First-principles data

| Crystal | Symmetry | Method | Result |
|---|---|---|---|
| vaterite-type YBO$_3$ | C2/c | G₀W₀@r2SCAN, before the exciton | calculated band gap by G0W0, before the exciton 8.30 eV |
| ZrLa$_2$SeS$_4$ | Pbam | DFT-HSE06 | calculated band gap 0.68 eV |
| ScOBr | Pmmn | diffusion Monte Carlo on cohesion (with LDA's fixed nodes, against r2SCAN+rVV10) | correction by diffusion Monte Carlo to the cohesive energy -0.31 eV per atom |
| Ac$_3$Fr$_2$SbPo$_4$ | R-3m | r2SCAN+rVV10 | calculated least direct gap 1.57 eV |
| KCo4Se4 | Cmmm | DFT-r2SCAN | largest atomic moment 2.13 μB; magnetisation 0.00 T; size of the spin polarisation at Fermi level 0.0 %; lead of parallel spins over the best other order -18.5 meV per magnetic atom |
| WTaMg$_2$N$_5$ | Cm | DFT-HSE06 | calculated least direct gap 1.99 eV |
| Pd$_3$RbAsTe$_3$ | R3m | r2SCAN+rVV10 | magnetic moment 0.00 μB/atom |
| V$_2$NbKO$_8$ | P-3m1 | r2SCAN+rVV10 | volume 15.8 Å³/atom |